When a freestanding (001)-oriented monoclinic ZrO$_2$ (P21/c) thin film with a thickness of 3 cation layers (bare) is calculated with r2SCAN+rVV10 (remark: not checked against measurements; it may have no barrier to the lower form; only metastable), the longitudinal surface stress along the 5.13 Å edge of the surface cell (negative if compressive) is 2.04 N/m, the in-plane surface stress normal to the 5.13 Å lattice vector (positive = tensile) is 2.00 N/m and the abs. shear surface stress (along the 5.13 Å cell axis) is 3.71 N/m.